DFT results

Compound; System; Theory; Remark; Zero-point correction to the activation barrier (from the adsorbed state) [eV]; Zero-point correction to the transition-state energy (relative to the separated reactants) [eV]; Zero-point correction to the adsorption energy before reaction [eV]; Zero-point correction to the reaction energy (from the separated reactants to the product) [eV]
clean Si(111)-2×2 with adatoms; "reaction AsH3(g) → AsH2* + H* (dissociative adsorption; AsH2 goes to the Si adatom and H to the Si rest atom) at an adatom and the nearest rest atom (bare Si and bare Si), 1.54 nm² cell"; r²SCAN+rVV10; -; -0.04; 0.00; 0.04; 0.07
H-terminated Si0.5Ge0.5(001)-(2×1) apart from the reaction site; reaction Ge2H6(g) → GeH3* + GeH3* (dissociative adsorption) at the two atoms of one dimer (bare Si and bare Si), slab model with a 2.46 nm² lateral cell; r²SCAN+rVV10; one random arrangement of the alloy; 0.00; 0.01; 0.01; 0.03